Simulation summary

- kieserite (MgSO4·H2O): r²SCAN H quadrupolar coupling magnitude 0.217 MHz, frequency of the uppermost H NQR line 0.167 MHz, sulfur electric field gradient (Vzz) -1.13 ×10²¹ V/m², (Vxx − Vyy)/Vzz at the S site 0.97, S quadrupolar coupling magnitude 1.90 MHz, frequency of the uppermost S NQR line 1.09 MHz
- Sc6IrAs2 (space group P-62m): r²SCAN 400–700 nm absorption cross section per volume of a sphere in water in the small-particle limit 17 μm²/μm³, 700–1350 nm absorption cross section per volume of a sphere in water in the small-particle limit 5.6 μm²/μm³